DFT results

Crystal	Symmetry	System	Functional	Result
orthorhombic cobalt monoboride	#63	-	TM	density of states within about 0.2 eV of the Fermi level 0.354 states/eV per atom; mean Fermi velocity 3.124 10⁵ m/s
tetragonal MoSbBi	#139	at 1 GPa	rVV10	density of states within about 0.2 eV of the Fermi level 0.573 states/eV per atom
orthorhombic Rh2CdZn3	#65	-	r2SCAN+D3(BJ)	density of states within about 0.2 eV of the Fermi level 0.312 states/eV per atom
tetragonal WMo2Ta	#123	-	LDA	density of states within about 0.2 eV of the Fermi level 0.454 states/eV per atom; mean Fermi velocity 7.489 10⁵ m/s